First-principles data

crystal & symmetry & functional & result \\
\hline
RbSmCdCl$_6$ & P$\bar{3}$1c, no. 163 & r²SCAN+rVV10 & hole effective mass m$_h$* in the (001) plane 11 mₑ; effective hole mass along the crystallographic c axis 29 mₑ \\
Sc2Br3Cl & C2/m & r²SCAN+rVV10 & hole effective mass along the a axis 2.8 mₑ; hole mass along the b-axis 2.9 mₑ \\
orthorhombic BaF$_2$ & Pnma, no. 62 & DFT (r2SCAN) & hole mass along the b-axis 4.9 mₑ; effective hole mass along the crystallographic c axis 5.5 mₑ; hole effective mass along the a axis 7.2 mₑ \\
SrGaSbO$_5$ & C2/c, no. 15 & DFT (r2SCAN) & valence-band hole effective mass at an angle of 7° to c 2.0 mₑ; m* of holes at 7° from the normal to (100) 4.8 mₑ; hole mass along the b-axis 6.0 mₑ \\
La$_4$FeSb$_2$S$_{10}$ & Pbcm, no. 57 & DFT (r2SCAN) & effective hole mass along the crystallographic c axis 1.0 mₑ; hole mass along the b-axis 9.3 mₑ \\
Nd(SO4)(OH) & P21/c & DFT (r2SCAN) & hole effective mass along a direction 3° from [10$\bar{1}$] 1.7 mₑ; m* of holes at 23° from the normal to (100) 3.8 mₑ; hole mass along the b-axis 39 mₑ \\
AuInSnSe$_3$ & Cmcm, no. 63 & r²SCAN+rVV10 & hole mass along the b-axis 0.21 mₑ; effective hole mass along the crystallographic c axis 0.36 mₑ; hole effective mass along the a axis 0.87 mₑ \\
RbRh$_5$S$_8$ & C2/m, no. 12 & DFT (r2SCAN) & hole effective mass at 17 degrees from the crystallographic a direction 0.69 mₑ; hole mass along the b-axis 5.1 mₑ; hole effective mass at 17 degrees from the direction perpendicular to the ab plane 6.9 mₑ \\
Li$_2$LaYTe$_4$ & P2/m, no. 10 & r²SCAN+rVV10 & m$_h$* (⊥ bc plane) 0.29 mₑ; effective hole mass along the crystallographic c axis 1.6 mₑ; hole mass along the b-axis 1.6 mₑ \\
CsBiCdCl$_6$ & P312, no. 149 & r²SCAN+rVV10 & hole effective mass m$_h$* in the (001) plane 29 mₑ; effective hole mass along the crystallographic c axis 35 mₑ \\
LiTaO3 & Pnma & DFT (r2SCAN) & hole mass along the b-axis 1.4 mₑ; hole effective mass along the a axis 5.0 mₑ; effective hole mass along the crystallographic c axis 7.9 mₑ \\
Rb$_3$Y$_2$SbTe$_6$ & C2/m, no. 12 & r²SCAN+rVV10 & hole mass along the b-axis 0.82 mₑ; hole effective mass along the a axis 0.83 mₑ; hole effective mass m$_h$* normal to the (001) plane 14 mₑ \\
Ag$_2$GeSiS$_4$ & Pmn2$_1$, no. 31 & DFT (r2SCAN) & hole effective mass along the a axis 0.35 mₑ; hole mass along the b-axis 0.85 mₑ; effective hole mass along the crystallographic c axis 3.6 mₑ \\
Y$_2$VO$_4$(PO$_4$) & I$\bar{4}$m2, no. 119 & DFT (r2SCAN) & hole effective mass m$_h$* in the (001) plane 4.1 mₑ; effective hole mass along the crystallographic c axis 9.1 mₑ \\
Fe$_3$OF$_5$ & Pmn2$_1$, no. 31 & r²SCAN+U & hole effective mass along the a axis 3.4 mₑ \\
TlIn$_5$S$_8$ & Cm, no. 8 & DFT (r2SCAN) & valence-band hole effective mass at an angle of 13° to c 0.95 mₑ; hole mass along the b-axis 1.9 mₑ; m* of holes at 13° from the normal to (100) 5.4 mₑ \\
Bi2MnTiO6 & R3 & r²SCAN+U & hole effective mass m$_h$* in the (001) plane 2.9 mₑ; effective hole mass along the crystallographic c axis 4.7 mₑ \\
Ag$_2$HgSnTeS$_3$ & Cm, no. 8 & r²SCAN+rVV10 & hole mass along the b-axis 0.28 mₑ; hole effective mass at 12 degrees from the direction perpendicular to the ab plane 1.5 mₑ; hole effective mass at 12 degrees from the crystallographic a direction 9.6 mₑ \\
Li$_4$Dy$_3$TmTe$_8$ & R$\bar{3}$m, no. 166 & r²SCAN+rVV10 & hole effective mass m$_h$* in the (001) plane 0.81 mₑ; effective hole mass along the crystallographic c axis 0.37 mₑ \\
AsOF & P21 & r²SCAN+rVV10 & hole mass along the b-axis 1.2 mₑ; hole effective mass along the a axis 2.5 mₑ; hole effective mass m$_h$* normal to the (001) plane 4.5 mₑ \\
PmAgCr$_2$O$_8$ & I$\bar{4}$m2, no. 119 & DFT (r2SCAN) & hole effective mass m$_h$* in the (001) plane 4.6 mₑ; effective hole mass along the crystallographic c axis 5.5 mₑ \\
Rb$_2$Y$_2$TiSe$_6$ & C2/m, no. 12 & r²SCAN+rVV10 & hole mass along the b-axis 0.34 mₑ; hole effective mass along the a axis 0.50 mₑ; hole effective mass m$_h$* normal to the (001) plane 12 mₑ \\
alpha-BaZr(PO$_4$)$_2$ & - & DFT (r2SCAN) & hole mass along the b-axis 1.8 mₑ; valence-band hole effective mass at an angle of 29° to c 2.9 mₑ \\
Cs$_2$AgVCl$_6$ & C2/m, no. 12 & r²SCAN+U+rVV10 & hole mass along the b-axis 7.0 mₑ; hole effective mass along the a axis 14 mₑ \\